DFT results

Compound; System; Theory; Remark; Result
amorphous phase of In-Ga-Zn-O with 1:1:4 cation stoichiometry; "In atom (bonded to 5 O; to 6 O without the defect; 3.01 Å from the defect) at an O vacancy holding one H (charge +1; as H on metal; the missing O was bonded to 2 In and 2 Zn; nearest metals In at 1.9 Å, Zn at 2.0 Å, Zn at 2.2 Å, In at 3.0 Å and Ga at 3.0 Å)"; r2SCAN meta-GGA; "not checked against measurements; a learned potential made the glass; without the cell's charged background, about 0.2 eV higher per unit of positive charge; with the core hole its sign may differ"; "initial-state In 1s binding-energy shift (relative to its element's mean in the defect-free film) 0.31 eV; initial-state In 1s binding-energy shift (relative to the same atom without the defect) 0.51 eV"
bare Si(100), with buckled dimers (p(2×2)); C atom (bonded to H and 2 C) of intact adsorbed Pt(MeCp)Me3, coverage 0.85 per nm²; PBEsol ΔSCF on r2SCAN+rVV10 geometries; "its lab check passed, but had no case like this; partly dissociated, with a bond stretched by over 18%; at best metastable, as a reacted form is lower"; core-level C 1s binding energy (from the vacuum level of the adsorbate-free surface, calibrated to one measured line) 289.01 eV
H atom adsorbed on Rh(211) at a CO precoverage of 9.4 nm⁻²; surface cell area 1.07 nm²; r2SCAN+rVV10//rev-vdW-DF2; "the same calculation in rev-vdW-DF2 missed its lab check on clean surfaces; the slab's lower magnetic state isn't used"; "formation energy (against H2(g)) -0.41 eV; change in adsorption energy from the clean surface (positive if weaker) 0.27 eV"
amorphous gallium-zinc oxide (1:1 Ga:Zn); O atom (bonded to 2 Ga and 2 Zn at 1.85 to 2.36 Å), melt-quench model no. 4, without defects; HSE06 on r2SCAN geometries; "such values missed their lab check; a learned potential made the glass"; quadrupole coupling C_Q of ¹⁷O 3.82 MHz
a-SiO2 with 4.1 surface OH sites per nm²; "band of the antisymmetric C-H stretch of CH2 bonded to two C (one mode per cell) at the reacting site before the step O-H* + O-Ru(EtCp)* → (O)2Ru* + EtCpH (earlier: Ru(EtCp)(dmpd) binds at O-H and loses dmpd as Hdmpd; dmpd = 2,4-dimethylpentadienyl), cell area 1.5 nm²"; r2SCAN+rVV10; one small patch, and a learned potential made the glass; "mean length of the stretching bonds 1.095 Å; Cartesian force constant between the bond's two atoms (along the bond) 29.1 eV/Å²"
an intermediate of the gas-phase ligand exchange WCl6 + Al(N(CH3)2)3 → W(N(CH3)2)Cl5 + Al(N(CH3)2)2Cl; singlet, with both the old and the new bonds; ωB97M-V//ωB97X-D3(BJ); not checked against measurements; enthalpy at 298 K relative to the separated reactants -58.3 kJ/mol
SiI2N(C(CH3)(NCH(CH3)2))(CH(CH3)2)* → iPr-amd* + SiI2* on Ni/Si-terminated NiSi(010) (axes b < a < c); iPr-amd: N,N'-diisopropylacetamidinate; RPBE//rev-vdW-DF2; "not checked against measurements; may include a sideways shift of the top layer, which this method favours"; reaction energy (each species adsorbed separately) -1.31 eV
near-interface In vacancy at Al2O3 on cation-terminated In0.5Ga0.5As(001); 6.4 Å into the In0.5Ga0.5As from interface 2, the lower cation-terminated (001) face of In0.5Ga0.5As against Al2O3, at a site bonded to 4 As; HSE06 hybrid DFT; "one site in one model; this method missed its lab check"; isotropic As-75 hyperfine coupling of the atom with the most spin (charge state -2) 452.8 MHz
hydroxylated α-Al2O3(0001) (15.3 bridging OH/nm²); "N atom (bonded to 2 C and Ta; accepting an H bond from O; one of 3 alike) of intact adsorbed Ta(NtBu)(NMe2)3, adsorbed at an areal density of 0.73/nm²"; HSE06 ΔSCF on r2SCAN+rVV10 geometries; its lab check passed, but had no case like this; core-level N 1s binding energy (from the vacuum level of the adsorbate-free surface, calibrated to one measured line) 402.35 eV
a single Ta adatom on Mo(110) under 3% of biaxial tension; -; r2SCAN+rVV10; not checked against measurements; hopping diffusion barrier in the easiest direction 0.577 eV
the reaction Ir(CH2CHCHCH2)(Cp)* → Ir(CH2CHCHCH2)* + (Cp)* on Ir(111) precovered with 1.9 (Cp) per nm²; 1.61 nm² cell; harmonic transition-state theory on RPBE//rev-vdW-DF2; "the layer has a lower arrangement that the search missed; any barrier to entering the layer is left out; DFT didn't follow the whole path; may be too fast, as any rise to the separated fragments isn't counted"; log10 of the reaction probability per collision from the gas (300 °C, if the layer doesn't block it) -23.4
bare Ru(0001) surface; gain peak (mostly the C-O stretch of CO bonded to Ni and Ru) in the infrared difference spectrum (after less before, reacting groups only, field normal to the surface, 20 cm-1 line width) of the step Ni(CO)4 → Ni(CO)3* + CO*, cell area 1.0 nm²; r2SCAN+rVV10; "not checked against measurements; the product may have lower forms"; infrared intensity gained (per cell, as that of one line of the same height) 120 km/mol
nitrided SiO2 on the (0001) and (000-1) faces of 4H-SiC; "C atom (bonded to 4 Si at 1.79 to 1.86 Å; 2.7 Å from the defect's centre; 1.6 Å into the 4H-SiC from the interface at the Si face (0001) of 4H-SiC) at interstitial H (charge 0; spin moment 1 μB; 1.1 Å into the amorphous SiO2 from the interface at the Si face (0001) of 4H-SiC) in a stack"; PBEsol ΔSCF on HSE06 geometries; "atoms' shifts narrowly missed their lab check; one small model of the interface; the mean of any spin-split line"; core-level C 1s binding-energy shift (relative to the same atom without the defect) 0.56 eV
amorphous Ta2O5 slab terminated with OH at an areal density of 4.7 nm⁻²; etch step *Ta + *OH + HF(g) + HF(g) → *Ta-F + HF(g) + H2O(g) (HF turning OH into H2O, with a second HF as the proton's relay), at a site with one Ta that starts bonded to O at 1.88, O at 1.89, O at 1.90, O at 1.91 and O at 2.05 Å, 1.27 nm² cell; r2SCAN+rVV10; "not checked against measurements; a barrierless path may exist; a higher saddle may lie on the way; a lower path may exist; one patch of a glass that a learned potential made; the surface is metastable, as it has a lower form"; "activation barrier (from the adsorbed state) 0.45 eV; transition-state energy (relative to the separated reactants) -0.99 eV; reverse barrier (from the adsorbed products) 0.78 eV; overall barrier (largest rise from any state to a later one, desorption included) 1.36 eV"
amorphous phase of In-Ga-Zn-O with 1:4:1 cation stoichiometry; "O atom (bonded to 1 In, 2 Ga and 1 Zn; 3.85 Å from the defect) at interstitial H (charge +1; as a hydroxyl; nearest metals Ga at 2.4 Å, Ga at 2.4 Å, Ga at 2.7 Å, In at 3.1 Å and Ga at 3.1 Å)"; LAK on r2SCAN geometries; "such values missed their lab check; a learned potential made the glass"; quadrupole coupling C_Q of ¹⁷O 1.84 MHz
interstitial H in the near-interface region of the HfO2/In-terminated InP(001) system; 6.2 Å into the InP from interface 2, the lower cation-terminated (001) face of InP against HfO2, bonded to 1 P at charge +1, bonded to 1 In at charge -1; HSE06 hybrid DFT; "one site in one model; a metastable level; its depth differs with its charge; this method missed its lab check"; "transition level above valence band of InP (0/-1) 0.94 eV; transition level below conduction band of InP (0/-1) 0.38 eV; transition level above valence band of amorphous HfO2 (0/-1) 2.46 eV; transition level below conduction band of amorphous HfO2 (0/-1) 3.10 eV"